Calculated properties

Crystal; Case; Method; Remark; Length of the newly formed Si-O bond in the product [Å]
a-SiO2 with 4.1 OH/nm²; reaction O-H* + SiMe3(OMe) → O-SiMe2(OMe)* + CH4 (first ligand exchange), periodic surface cell, 1.45 nm²; r2SCAN+rVV10; "one patch of a glass that a learned potential made; the reference surface relaxed to a lower form"; 1.68
Si(111), with one OH on each top Si atom; reaction O-H* + SiMe3(NMe2) → O-SiMe3* + HNMe2 (first ligand exchange), 1.15 nm² cell; r2SCAN+rVV10; -; 1.65